DFT results

compound & space group & system & theory & result & experiment \\
\hline
CuHfIrSc & F-43m & - & r2SCAN & unit cell dimension a 6.472 Å & - \\
Al2Te3(010) surface & Cc & 6.3 Å slab & HSE06 & calculated E_g (direct) 1.869 eV & bulk Al2Te3 (wurtzite, P63mc): optical gap 2.2 eV (300 K) \\
AlMn2Mo & Fm-3m & - & PBEsol+DMFT & largest lasting magnetic moment of any d shell in the paramagnetic regime 1.350 μ_B; max. d-shell μ_inst 2.440 μ_B; mass enhancement m*/m 2.588 & - \\
ordered Ta0.875Nb0.125 & I4/mmm & Zr on the Ta site (site 1 of 3), doped with 3.57% zirconium & r2SCAN & unit cell dimension a 4.686 Å; lattice parameter c 13.25 Å; average distance from the dopant site to its 8 nearest neighbors 2.921 Å; volume change per atom 0.851 % & - \\